Computed values

According to r2SCAN+rVV10, orthorhombic Pca2₁ HfO2 ((001)-oriented film under +2% epitaxial (biaxial) strain, coherent switching in which polar and spacer layers interchange) has a transition-state cell volume normalized per cation site of 34.44 Å³ and a calculated band-gap energy (at the transition state) of 5.1 eV.

At the r2SCAN+rVV10 level, wurtzite-type GaN with yttrium substituted on 33.3% of the cation sites ((0001) layer biaxially strained by +2%, one Ga32Y16N48 quasirandom cell, no configurational averaging) shows a volume/cation of 26.96 Å³, a c/a lattice parameter ratio of 1.496, a mean wurtzite internal parameter u of 0.4002 and an average in-plane normal stress, (σ_1 + σ_2)/2, tension positive of 4.6 GPa.

According to r2SCAN+rVV10, P42/nmc tetragonal HfO2, Cd on 6.25% of cation sites, compensating O vacancies on 3.12% of O sites (no applied stress, one SQS realization with cell contents Hf30Cd2O62) (remark: the tetragonal cell is distorted, and is tetragonal only on average) has a volume/cation of 33.19 Å³.

According to r2SCAN+rVV10, (Zn, Ti) co-doped layered hexagonal GaN with 4.17% Zn and 4.17% Ti on the cation sites, layers held flat (no applied stress, one SQS realization with cell contents Ga44Zn2Ti2N48) has a volume/cation of 22.25 Å³ and a c/a lattice parameter ratio of 1.417.

According to r2SCAN+rVV10, P42/nmc tetragonal Hf0.5Zr0.5O2, Cd on 9.38% of cation sites, compensating O vacancies on 4.69% of O sites (no applied stress, one SQS realization with cell contents Zr15Hf14Cd3O61) (remark: the tetragonal cell is distorted, and is tetragonal only on average) has a volume/cation of 33.40 Å³.

At the r2SCAN+rVV10 level, (Zn, Zr) co-doped layered hexagonal GaN with 8.33% Zn and 8.33% Zr on the cation sites, layers held flat (no applied stress, one SQS realization with cell contents Ga40Zn4Zr4N48) shows a volume/cation of 22.88 Å³ and a c/a lattice parameter ratio of 1.412.

At the r2SCAN+rVV10 level, polar orthorhombic (Pca21) HfO2 with Ti on 6.25% of the cation sites (clamped to the polar phase's (111) plane at -1% biaxial strain, in its own lowest orientation, one quasi-random Hf30Ti2O64 cell) shows a volume/cation of 32.41 Å³ and an average in-plane normal stress, (σ_1 + σ_2)/2, tension positive of -4.4 GPa.

According to r2SCAN+rVV10, P42/nmc tetragonal ZrO2, Al on 6.25% of cation sites, compensating O vacancies on 1.56% of O sites (+2% biaxial strain relative to the polar phase's (111) plane, lowest-energy orientation for this phase, one Zr30Al2O63 SQS cell) (remark: the tetragonal cell is distorted, and is tetragonal only on average) has a volume/cation of 33.94 Å³ and an average in-plane normal stress, (σ_1 + σ_2)/2, tension positive of 2.6 GPa.

At the r2SCAN+rVV10 level, polar orthorhombic (Pca21) Hf0.5Zr0.5O2 with Ge on 6.25% of the cation sites (clamped to the polar phase's (111) plane at +2% biaxial strain, in its own lowest orientation, one quasi-random Hf15Zr15Ge2O64 cell) shows a volume/cation of 34.12 Å³ and an average in-plane normal stress, (σ_1 + σ_2)/2, tension positive of 4.8 GPa.

According to r2SCAN+rVV10, wurtzite Al0.75Sc0.25N with Ca on 6.25% of the cation sites and compensating vacancies on 2.08% of the N sites (stress-free, one quasi-random Al33Sc12Ca3N47 cell, lowest unconstrained path found for polarization reversal in 48 formula units) has a transition-state cell volume normalized per cation site of 23.44 Å³, a lattice parameter ratio c/a of the transition-state structure of 1.533 and a calculated band-gap energy (at the transition state) of 1.9 eV.

According to r2SCAN+rVV10, wurtzite-type AlN (film orientation (0001), -1% biaxial strain, lowest unconstrained path located for switching 48 formula units) has a transition-state cell volume normalized per cation site of 20.79 Å³, a lattice parameter ratio c/a of the transition-state structure of 1.655 and a calculated band-gap energy (at the transition state) of 4.6 eV.

According to r2SCAN+rVV10, wurtzite-type Al0.67Sc0.33N with lanthanum substituted on 8.33% of the cation sites ((0001) film, -3% biaxial strain, Al28Sc16La4N48 SQS cell, homogeneous polarization switching via the h-BN-like structure) has a transition-state cell volume normalized per cation site of 24.34 Å³, a lattice parameter ratio c/a of the transition-state structure of 1.669 and a calculated band-gap energy (at the transition state) of 1.9 eV.

At the r2SCAN+rVV10 level, zinc blende AlN with Zn on 4.17% of the cation sites and V on 2.08% of the cation sites (stress-free, one quasi-random Al45Zn2VN48 cell) shows a volume/cation of 20.96 Å³.

According to r2SCAN+rVV10, P42/nmc tetragonal ZrO2, La on 12.5% of cation sites, compensating O vacancies on 3.12% of O sites (0% biaxial strain relative to the polar phase's (111) plane, lowest-energy orientation for this phase, one Zr28La4O62 SQS cell) (remark: the tetragonal cell is distorted, and is tetragonal only on average) has a volume/cation of 34.87 Å³ and an average in-plane normal stress, (σ_1 + σ_2)/2, tension positive of 1.3 GPa.

According to r2SCAN+rVV10, wurtzite GaN with Zn on 8.33% of the cation sites and O on 8.33% of the anion sites (stress-free, one quasi-random Ga44Zn4N44O4 cell, uniform polarization reversal through the layered hexagonal structure) has a transition-state cell volume normalized per cation site of 22.27 Å³, a lattice parameter ratio c/a of the transition-state structure of 1.421 and a calculated band-gap energy (at the transition state) of 1.8 eV.

At the r2SCAN+rVV10 level, (Mg, Zr) co-doped layered hexagonal AlN with 12.5% Mg and 12.5% Zr on the cation sites, layers held flat (no applied stress, one SQS realization with cell contents Al36Mg6Zr6N48) shows a volume/cation of 21.16 Å³ and a c/a lattice parameter ratio of 1.263.

According to r2SCAN+rVV10, polar orthorhombic (Pca21) Hf0.5Zr0.5O2 with Al on 6.25% of the cation sites, Ga on 6.25% of the cation sites and compensating vacancies on 3.12% of the O sites (stress-free, one quasi-random Hf14Zr14Al2Ga2O62 cell) (remark: the polar phase is strongly distorted) has a volume/cation of 33.20 Å³ and an average polar distortion amplitude per anion, measured from the fluorite positions of 0.188 Å.

According to r2SCAN+rVV10, Pca2₁ Hf0.5Zr0.5O2 with 12.5% Yb on cation sites, compensated by vacancies on 3.12% of O sites (no applied stress, Hf14Zr14Yb4O62 quasirandom supercell (one configuration), homogeneous reversal via polar-spacer layer interchange) (remark: 4f levels left out) has a transition-state cell volume normalized per cation site of 34.07 Å³ and a calculated band-gap energy (at the transition state) of 4.2 eV.

At the r2SCAN+rVV10 level, Al/Nb co-substituted Pca2₁ HfO2 (Al on 3.12% of cation sites, Nb on 3.12% of cation sites) (no applied stress, one SQS realization with cell contents Hf30AlNbO64) shows a volume/cation of 32.90 Å³ and an average polar distortion amplitude per anion, measured from the fluorite positions of 0.274 Å.

At the r2SCAN+rVV10 level, Pca21-phase Hf0.5Zr0.5O2 with tin on 6.25% of its cation sites and charge-uncompensated vacancies on 1.56% of its O sites (zero stress, one Hf15Zr15Sn2O63 SQS supercell, coherent switching path through the t-phase) shows a transition-state cell volume normalized per cation site of 33.70 Å³ and a calculated band-gap energy (at the transition state) of 3.2 eV.

According to r2SCAN+rVV10, Ge-doped antipolar orthorhombic Pbca ZrO2 with 6.25% of the cation sites occupied by Ge (-2% biaxial strain relative to the polar phase's (001) plane, lowest-energy orientation for this phase, one Zr30Ge2O64 SQS cell) has a volume/cation of 32.78 Å³ and an average in-plane normal stress, (σ_1 + σ_2)/2, tension positive of -5.6 GPa.

According to r2SCAN+rVV10, (Mg, Ta) co-doped layered hexagonal AlN with 25% Mg and 12.5% Ta on the cation sites, layers held flat (no applied stress, one SQS realization with cell contents Al30Mg12Ta6N48) has a volume/cation of 21.19 Å³ and a c/a lattice parameter ratio of 1.241.

According to r2SCAN+rVV10, Y,Ga-codoped polar orthorhombic (Pca2_1) Hf0.5Zr0.5O2 with Y on 3.12% and Ga on 3.12% of the cation sites and compensating vacancies on 1.56% of the O sites (no applied stress, Hf15Zr15YGaO63 quasirandom supercell (one configuration), homogeneous reversal via polar-spacer layer interchange) (remark: the band's highest image may be no saddle; another path to the same state is lower) has a transition-state cell volume normalized per cation site of 36.08 Å³ and a calculated band-gap energy (at the transition state) of 3.9 eV.

At the r2SCAN+rVV10 level, wurtzite Al0.67Sc0.33N with Y on 8.33% of the cation sites ((0001) film at +3% biaxial strain, one quasi-random Al28Sc16Y4N48 cell) shows a volume/cation of 24.35 Å³, a c/a lattice parameter ratio of 1.398, a mean wurtzite internal parameter u of 0.4231 and an average in-plane normal stress, (σ_1 + σ_2)/2, tension positive of 6.1 GPa.